Formula  Space group  Functional  Result
LaHgSi  Cmcm  DFT-r2SCAN  energy of formation -0.65 eV/atom
SrBaSi4  Pnma, No. 62  DFT-r2SCAN  nearest neighbours (Si–Si) 2.39 Å; nearest neighbours (Sr–Si) 3.30 Å; nearest neighbours (Ba–Si) 3.34 Å